| Compound | Symmetry | Functional | Remark | Highest phonon wavenumber at q = 0 (without LO–TO splitting) [1/cm] |
|---|---|---|---|---|
| rhombohedral As5Ga3In3P | #146 | MACE-MPA-0 (machine-learned potential) | without LO-TO splitting | 295 |
| rhombohedral intermetallic Sr4RhAg3 | #166 | PET-MAD-S 1.6 (machine-learned potential) | without LO-TO splitting | 133 |
| Pd2Si3 | P63/mmc | PET-OMAD-S (machine-learned potential) | without LO-TO splitting | 337 |
| KScBi2O6 | R3 | r²SCAN | without LO-TO splitting | 579 |
| triclinic C5H4P2O3Se2 | #2 | rVV10 | doubtful: the cell isn't fully relaxed; without LO-TO splitting | 2342 |
| orthorhombic intermetallic NiCu5Pd3 | #44 | SevenNet-0 (machine-learned potential) | without LO-TO splitting | 208 |
| monoclinic Hg3Se4Te2Zn3 | #8 | PET-MAD-S 1.6+D3(BJ) (machine-learned potential) | without LO-TO splitting | 213 |
| tetragonal ordered CsZn0.5Cd0.5As | #115 | PET-OMat-S (machine-learned potential) | without LO-TO splitting | 172 |
| rhombohedral intermetallic Hf3Ru4Al | #166 | PET-OMat-S (machine-learned potential) | without LO-TO splitting | 266 |
| cubic intermetallic V6SnPb | #200 | HSE06 | without LO-TO splitting | 265 |
| rhombohedral hafnium chromium carbide (HfCr2C2) | #166 | MACE-MPA-0 (machine-learned potential) | without LO-TO splitting | 532 |
| YZn4Ga | Cmmm | PET-OMat-S (machine-learned potential) | without LO-TO splitting | 238 |
| orthorhombic vanadium aluminum nitride (V3AlN) | #63 | MACE-MPA-0 (machine-learned potential) | without LO-TO splitting | 603 |
| WRh3 | I4/mmm | HSEsol | without LO-TO splitting | 251 |
| rhombohedral yttrium copper fluoride (YCuF6) | #148 | SevenNet-l3i5 (machine-learned potential) | without LO-TO splitting | 588 |
| monoclinic hafnium iron silicide (Hf2FeSi2) | #12 | PET-OMat-S (machine-learned potential) | without LO-TO splitting | 451 |
| triclinic CH2As4 | #1 | rev-vdW-DF2 | without LO-TO splitting | 2978 |
| orthorhombic vanadium niobium tungsten selenide (VNb2WSe8) | #25 | rVV10 | without LO-TO splitting | 300 |
| tetragonal mercury indium sulfide (HgIn2S4) | #82 | PBEsol | without LO-TO splitting | 317 |
| CuSnSb | P3m1 | SevenNet-l3i5 (machine-learned potential) | doubtful: it relaxed to a cell whose proportions differ from the given one's by over 8%; without LO-TO splitting | 153 |
| monoclinic potassium scandium sulfide (KScS2) | #5 | PET-MAD-S 1.6 (machine-learned potential) | without LO-TO splitting | 419 |
| orthorhombic intermetallic Co5Pd3 | #25 | PET-OMat-S (machine-learned potential) | without LO-TO splitting | 253 |
| MnCr6Ga6 | Immm | PET-OMat-S (machine-learned potential) | without LO-TO splitting | 314 |
| Ba2PtHgN | P4/mmm | HISS | without LO-TO splitting | 782 |